Simulation summary

Q: What does r2SCAN give for a neutral interstitial boron atom (B_i) in Sc3Pd12Al [P4/mmm, #123] (32-atom supercell, referenced to the pure elements)?
A: The E_f is -1.2 eV.

Q: What does HSE06 give for the YCuS2(11-20) surface [P3m1, #156] (3.9-Å-thick slab)?
A: The calculated electronic band gap is 3.2 eV.

Q: What does r2SCAN give for the TiNbMoCo(010) surface [Imm2, #44] (4.3-Å-thick slab)?
A: The work function Φ is 3.9 eV.

Q: What does PBEsol give for the (11-20) surface of RuCoCu2Al6 [P3m1] (4.1 Å film)?
A: The N(E) within ~0.2 eV of EF is 0.687 states/eV per atom.

Task: estimate the PBEsol result for Cs2CuAuCl2Br4 [I4/mmm, #139].
Answer: lowest Γ-point phonon frequency excluding acoustic modes (imaginary reported as negative) 25.37 cm-1

Task: estimate the PBEsol result for a neutral vacancy on the chlorine sublattice (V_Cl) (site 1 of 2) in Na2AgPbCl6 [R3, #146] (calculated in a cell of 30 atoms).
Answer: N(E) within ~0.4 eV of EF 0.236 states/eV per atom

Q: What does PBEsol give for the ordered Mg0.4Zn0.6S0.2Se0.8(11-20) surface [R3m, #160] (8.0-Å-thick slab)?
A: The calculated lowest direct band-gap energy E_dir is 2.252 eV.

Q: What does PBEsol+DMFT give for a neutral vacancy on the manganese sublattice (V_Mn) in Hf3MnIr2 [P4/mmm, #123] (calculated in a cell of 24 atoms)?
A: The largest screened d-shell local moment in the paramagnetic phase is 0.099 μB and the max. d-shell μ_inst is 1.764 μB.